{"compound": "RbFeGaF6", "space_group": "P312", "system": "+3.6% shear strain between [0001] and [1-100]", "method": "r2SCAN meta-GGA", "maximum local spin moment [μB]": 3.591, "τ_shear [GPa]": 0.482}
{"compound": "FeCo2Ga4 intermetallic", "space_group": "I4/mmm", "method": "DFT (PBEsol)", "maximum local spin moment [μB]": 0.000, "spin polarisation near the Fermi level [%]": -7.29}
{"compound": "Pb2NiO3F", "space_group": "P4/nmm", "method": "optB86b-vdW", "maximum local spin moment [μB]": 0.183}
{"compound": "Sn3VSe3Te5", "space_group": "P3m1", "method": "HSE06 hybrid DFT", "maximum local spin moment [μB]": 2.184}
{"compound": "ordered FeCoSi0.25Ge0.75", "space_group": "P-1", "method": "HSE06 hybrid DFT", "maximum local spin moment [μB]": 2.994}
{"compound": "Na2VS2F", "space_group": "C2/m", "system": "at 8 GPa", "method": "HSE06 hybrid DFT", "remark": "doubtful: it relaxed to a cell whose proportions differ from the given one's by over 8%", "maximum local spin moment [μB]": 1.755}
{"compound": "La2MnZnAs2S2", "space_group": "P-4m2", "system": "-0.5% biaxial strain in the (100) plane", "method": "HSE06 hybrid DFT", "maximum local spin moment [μB]": 4.231}
{"compound": "C36H22Br3N10", "space_group": "P-1", "method": "MS-PBEl", "remark": "doubtful: the run may have ended in a false, metastable or unconverged electronic or spin state", "maximum local spin moment [μB]": 0.000}
{"compound": "Sr2MnO3 (strontium manganese oxide)", "space_group": "C2/c", "system": "-2% biaxial strain in the (001) plane", "method": "r2SCAN meta-GGA", "remark": "not the ground state", "maximum local spin moment [μB]": 4.257, "E_strained − E_unstrained [meV atom⁻¹]": 6.235, "mean in-plane normal stress in the tension-positive convention [GPa]": -3.072}
{"compound": "K3CeAs2S8", "space_group": "P21/c", "method": "DFT (PBEsol)", "maximum local spin moment [μB]": 0.832}
{"compound": "iron monosilicide", "space_group": "F-43m", "method": "HSE06 hybrid DFT", "maximum local spin moment [μB]": 2.636}
{"compound": "BaCoSe2O8", "space_group": "R-3", "system": "spins up-up-down", "method": "optPBE-vdW", "maximum local spin moment [μB]": 2.580, "relative energy vs. the run started with all spins parallel [meV per Co atom]": 1.383}
{"compound": "nickel titanate", "space_group": "R-3", "system": "R-3 order with 62% unlike pairs", "method": "HSE06 hybrid DFT", "remark": "not the ground state", "maximum local spin moment [μB]": 1.707, "observed": "NiTiO3 (ilmenite, R-3): ordered moment = 2.25 μB (for Ni)"}
{"compound": "ordered Sc3Zr0.5Ti0.5", "space_group": "Pmm2", "method": "r2SCAN meta-GGA", "remark": "doubtful: differences from other cells or methods may come from unequal k-meshes, smearings or other settings", "maximum local spin moment [μB]": 1.637}
{"compound": "Ba3NiO4 (barium nickel oxide)", "space_group": "R-3c", "system": "+0.5% biaxial strain in the (0001) plane", "method": "DFT (PBEsol)", "maximum local spin moment [μB]": 1.247, "E_strained − E_unstrained [meV atom⁻¹]": 0.396, "mean in-plane normal stress in the tension-positive convention [GPa]": 0.841}
{"compound": "U2NiZnSn2 intermetallic", "space_group": "P-6m2", "system": "+3% biaxial strain in the (0001) plane", "method": "DFT (PBEsol)", "remark": "doubtful: the result may have an error that comes from the set-up or the analysis", "maximum local spin moment [μB]": 2.080}